Calculated properties

## KAmSe4 (P4/nbm), at 300 K
r²SCAN+rVV10 results
κ_ph ∥ a: 2.4 W/m-K
κ_lat (b axis): 2.4 W/m-K
lattice thermal conductivity κ_l in the c direction: 0.88 W/m-K

## Cu2Ga2TeS3 (C2)
r2SCAN meta-GGA results
hole polaron coupling constant α: 0.38
electron Fröhlich coupling constant: 0.20

## ordered Hf0.25Ti0.75O2 (P-1), conduction electrons
r²SCAN + SOC results
remark: The electrons are so heavy that they may hop rather than move in bands, which the calculation assumes
Seebeck coefficient at 900 K and a carrier concentration of 1e+18 cm⁻³: -858 μV K⁻¹
Seebeck coefficient at 900 K and a carrier concentration of 1e+19 cm⁻³: -660 μV K⁻¹
Seebeck coefficient at 900 K and a carrier concentration of 1e+20 cm⁻³: -461 μV K⁻¹
Seebeck coefficient at 900 K and a carrier concentration of 1e+21 cm⁻³: -262 μV K⁻¹

## PdSe2O5 (C2/c), at 600 K
r²SCAN+rVV10 results
a-axis κ_ph within one 100 nm crystallite: 1.2 W/m-K
b-axis κ_ph within one 100 nm crystallite: 1.6 W/m-K
c-axis κ_ph within one 100 nm crystallite: 2.3 W/m-K

## Ag2MgSnTe4 (I-42m), mobile holes (h⁺)
HSE06 + SOC results
Seebeck coefficient at room temperature and a carrier concentration of 1e+18 cm⁻³: 410 μV K⁻¹
Seebeck coefficient at room temperature and a carrier concentration of 1e+19 cm⁻³: 236 μV K⁻¹
Seebeck coefficient at room temperature and a carrier concentration of 1e+20 cm⁻³: 106 μV K⁻¹
Seebeck coefficient at room temperature and a carrier concentration of 1e+21 cm⁻³: 34 μV K⁻¹

## rhombohedral yttrium oxide fluoride (R-3m)
r2SCAN meta-GGA results
mean linear thermal expansivity at 100 K: 5.5 10⁻⁶/K
mean linear thermal expansivity at 200 K: 10.0 10⁻⁶/K
mean linear thermal expansivity at room temperature: 11.7 10⁻⁶/K
mean linear thermal expansivity at 400 K: 12.5 10⁻⁶/K
mean linear thermal expansivity at 500 K: 12.9 10⁻⁶/K
mean linear thermal expansivity at 700 K: 13.2 10⁻⁶/K

## Bi4MgS7 (Cm)
r²SCAN+rVV10 results
remark: has imaginary modes; without LO-TO splitting
highest Γ-point phonon frequency: 338 1/cm

## Cs6CaS4 (P63mc)
r²SCAN+rVV10 results
remark: without LO-TO splitting
highest Γ-point phonon frequency: 264 1/cm

## GeIrTe (P21/c), temperature: 600 K
r2SCAN meta-GGA results
κ_ph ∥ a: 8.5 W/m-K
κ_lat (b axis): 9.8 W/m-K
lattice thermal conductivity κ_l in the c direction: 9.4 W/m-K

## LiCrS2 (P-3m1)
r2SCAN meta-GGA results
Cr–S nearest-neighbor distance: 2.42 angstrom
Li–S nearest-neighbor distance: 2.61 angstrom

## Sr2PtSbO6 (C2/m), temperature: 600 K
r2SCAN meta-GGA results
a-axis κ_ph within one 100 nm crystallite: 1.5 W/m-K
b-axis κ_ph within one 100 nm crystallite: 2.4 W/m-K
c-axis κ_ph within one 100 nm crystallite: 2.5 W/m-K

## Li3AmSb2 (P-3m1), temperature: 300 K
r2SCAN meta-GGA results
remark: metallic, and in good metals electrons carry most of the heat; the lattice part leaves out scattering by electrons, so may be too high
a-axis κ_ph within one 100 nm crystallite: 2.9 W/m-K
b-axis κ_ph within one 100 nm crystallite: 2.9 W/m-K
c-axis κ_ph within one 100 nm crystallite: 2.0 W/m-K

## ReTe2Cl12 (P-1)
r²SCAN+rVV10 results
vibrational Helmholtz free energy at 50 K: 30 meV atom⁻¹
vibrational Helmholtz free energy at 100 K: 24 meV atom⁻¹
vibrational Helmholtz free energy at 200 K: 2 meV atom⁻¹
vibrational Helmholtz free energy at 298 K: -32 meV atom⁻¹
vibrational Helmholtz free energy at 600 K: -177 meV atom⁻¹
vibrational Helmholtz free energy at 1000 K: -428 meV atom⁻¹

## ordered YAgSe0.5S1.5 (Cm)
r2SCAN meta-GGA results
maximum polar-mode LO frequency ω_LO: 319 1/cm

## Cs2Ni3Se4 (Fmmm)
r²SCAN+rVV10 results
Ni–Se nearest-neighbor distance: 2.32 angstrom
Cs–Se nearest-neighbor distance: 3.58 angstrom

## SrAg6O4 (Pnna)
r2SCAN meta-GGA results
high-frequency dielectric constant: 6.62
ionic part of the relative permittivity: 6.39
RI: 2.57
optical anisotropy Δn: 0.012
reflectance in the transparent region below the gap: 0.194
electronic part of the polarisability (α_el): 28.1 Å³ per formula unit

## Bi2Ge2Te5 (R3m), temperature: 300 K
r²SCAN+rVV10 results
median group velocity of heat-carrying phonons along the direction of highest thermal conductivity: 0.91 km s⁻¹
median lifetime of the phonons responsible for heat conduction along the easiest heat-flow direction: 12 ps

## Cd4OF6 (P42/nmc), electrons
HSE06 + SOC results
Seebeck coefficient at 900 K and a carrier concentration of 1e+18 cm⁻³: -514 μV K⁻¹
Seebeck coefficient at 900 K and a carrier concentration of 1e+19 cm⁻³: -318 μV K⁻¹
Seebeck coefficient at 900 K and a carrier concentration of 1e+20 cm⁻³: -140 μV K⁻¹

## L10 AgAu
PBEsol + SOC results
relative increase in electrical resistivity with temperature at room temperature: 0.35 % per K
77 K resistivity: 0.54 μΩ cm
300 K resistivity of a 8 nm line along the most conductive of the three axes: 15 μΩ cm
current-weighted electron mean free path at room temperature: 39 nm
Drude relaxation time at room temperature: 29 fs
κ_e (Wiedemann–Franz, 300 K): 280 W/m-K

## ordered Ba0.5Sr0.5Si2 (Pnma)
r2SCAN meta-GGA results
remark: without LO-TO splitting
highest Γ-point phonon frequency: 507 1/cm

## Ta3S2 (Aem2), temperature: 300 K
r2SCAN meta-GGA results
median MFP of heat-carrying phonons: 77 nm
median phonon group velocity (heat-carrying modes): 2.3 km s⁻¹
median phonon lifetime (heat-carrying modes): 41 ps

## CdC5ONH5Cl2 (C2/c), conduction electrons
HSE06 + SOC results
Seebeck coefficient at room temperature and a carrier concentration of 1e+18 cm⁻³: -688 μV K⁻¹
Seebeck coefficient at room temperature and a carrier concentration of 1e+19 cm⁻³: -490 μV K⁻¹
Seebeck coefficient at room temperature and a carrier concentration of 1e+20 cm⁻³: -291 μV K⁻¹
Seebeck coefficient at room temperature and a carrier concentration of 1e+21 cm⁻³: -99 μV K⁻¹

## EuRu2Si2 (I4/mmm)
r2SCAN meta-GGA results
Eu RMS displacement per axis at 0 K: 0.035 angstrom
Ru RMS displacement per axis at 0 K: 0.032 angstrom
Si RMS displacement per axis at 0 K: 0.046 angstrom

## G-phase Zr6Ni16Si7
r2SCAN meta-GGA results
λ: 0.24
Σλ_ν/λ for the three lowest phonon branches (ν = 1–3): 4 %
superconducting critical temperature T_c: 0.00 K
T_c^aniso: 0.00 K
γ (with electron-phonon mass enhancement): 44 mJ/(K² mol of formula units)
spin-summed density of states at the Fermi energy: 0.52 per eV per atom